According to r2SCAN+rVV10, the 5-cation-layer free-standing R3 HfO2(111) slab (indexed on a 5.1 × 5.1 × 5.1 Å cell, at -1.5% biaxial strain, bare, faces named by its polarization as cut) (remark: not checked against measurements; the film left that phase as it relaxed, and what it became depends on the search) has a layer-averaged cation Bader charge (cation layer 1, numbered from the positive face of the polarisation) of 2.67 e, a layer-averaged cation Bader charge (cation layer 2, numbered from the positive face of the polarisation) of 2.68 e, a layer-averaged cation Bader charge (cation layer 3, numbered from the positive face of the polarisation) of 2.68 e, a layer-averaged cation Bader charge (cation layer 4, numbered from the positive face of the polarisation) of 2.68 e and a layer-averaged cation Bader charge (cation layer 5, numbered from the positive face of the polarisation) of 2.67 e.

According to r2SCAN+rVV10, a slab model of the orthorhombic Pbcn Hf0.5Zr0.5O2 (100) surface (free-standing, 6 cation layers) (uncapped, strained +3% along both in-plane axes, Hf and Zr each occupying every other cation plane, face indexed on a 4.9 × 5.7 × 5.2 Å lattice) (remark: not checked against measurements) has an average Bader charge per cation in cation layer 1 from each surface, both sides averaged of 2.56 e, an average Bader charge per cation in cation layer 2 from each surface, both sides averaged of 2.68 e and an average Bader charge per cation in cation layer 3 from each surface, both sides averaged of 2.68 e.

At the r2SCAN+rVV10 level, a free-standing α-PbO2-type (Pbcn) SnO2(001) slab with 6 cation layers (indices defined for lattice constants 4.7, 5.7, 5.2 Å, nothing adsorbed) (remark: not checked against measurements) shows an average Bader charge per cation in cation layer 1 from each surface, both sides averaged of 2.47 e, an average Bader charge per cation in cation layer 2 from each surface, both sides averaged of 2.59 e and an average Bader charge per cation in cation layer 3 from each surface, both sides averaged of 2.59 e.

At the r2SCAN+rVV10 level, a freestanding (001)-oriented tetragonal ZrO2 (P42/nmc) thin film with a thickness of 6 cation layers (top and bottom surfaces each with 1 H2O added per 26 Å², Miller indices of the 3.6 × 3.6 × 5.2 Å cell) (remark: not checked against measurements; the film left that phase as it relaxed, and what it became depends on the search) shows an average Bader charge per cation in cation layer 1 from each surface, both sides averaged of 2.66 e, an average Bader charge per cation in cation layer 2 from each surface, both sides averaged of 2.68 e and an average Bader charge per cation in cation layer 3 from each surface, both sides averaged of 2.68 e.

According to r2SCAN+rVV10, a free-standing α-PbO2-type (Pbcn) GeO2(100) slab with 8 cation layers (indices defined for lattice constants 4.3, 5.3, 4.8 Å, nothing adsorbed) (remark: not checked against measurements) has an average Bader charge per cation in cation layer 1 from each surface, both sides averaged of 2.46 e, an average Bader charge per cation in cation layer 2 from each surface, both sides averaged of 2.58 e, an average Bader charge per cation in cation layer 3 from each surface, both sides averaged of 2.58 e and an average Bader charge per cation in cation layer 4 from each surface, both sides averaged of 2.59 e.

According to r2SCAN+rVV10, a freestanding ZnO thin film with (11-20) orientation and 8 cation layers derived from the wurtzite structure (P63mc) (without adsorbed species) (remark: not checked against measurements) has an average Bader charge per cation in cation layer 1 from each surface, both sides averaged of 1.22 e, an average Bader charge per cation in cation layer 2 from each surface, both sides averaged of 1.26 e, an average Bader charge per cation in cation layer 3 from each surface, both sides averaged of 1.26 e and an average Bader charge per cation in cation layer 4 from each surface, both sides averaged of 1.27 e.

At the r2SCAN+rVV10 level, a free-standing (001) film of 10 cation layers cut from rutile (P42/mnm) TiO2 (bare) (remark: not checked against measurements) shows an average Bader charge per cation in cation layer 1 from each surface, both sides averaged of 2.22 e, an average Bader charge per cation in cation layer 2 from each surface, both sides averaged of 2.32 e, an average Bader charge per cation in cation layer 3 from each surface, both sides averaged of 2.32 e, an average Bader charge per cation in cation layer 4 from each surface, both sides averaged of 2.34 e and an average Bader charge per cation in cation layer 5 from each surface, both sides averaged of 2.34 e.

At the r2SCAN+rVV10 level, a freestanding AlN thin film with (0001) orientation and 5 cation layers derived from the wurtzite structure (P63mc) (bare, faces named by its polarization as cut) (remark: not checked against measurements; the film left that phase as it relaxed, and what it became depends on the search) shows a layer-averaged cation Bader charge (cation layer 1, numbered from the positive face of the polarisation) of 2.41 e, a layer-averaged cation Bader charge (cation layer 2, numbered from the positive face of the polarisation) of 2.44 e, a layer-averaged cation Bader charge (cation layer 3, numbered from the positive face of the polarisation) of 2.44 e, a layer-averaged cation Bader charge (cation layer 4, numbered from the positive face of the polarisation) of 2.44 e and a layer-averaged cation Bader charge (cation layer 5, numbered from the positive face of the polarisation) of 2.41 e.